According to rev-vdW-DF2, the reaction cyclo[C(C(C)(CH2))CH(O)CHC(C)CHCH]* → cyclo[C(C(C)(CH2))CH(O)CC(C)CHCH]* + H* on Ru(0001) (remark: not checked against measurements) has a ΔE_rxn (species adsorbed separately) of 0.87 eV. According to RPBE//rev-vdW-DF2, Mo(CH₃C(O)CHC(CH₂)O)* → Mo* + CH₃C(O)CHC(CH₂)O* on Mo(111) (remark: this method puts whole depositions too far uphill) has a ΔE_rxn (species adsorbed separately) of 0.00 eV.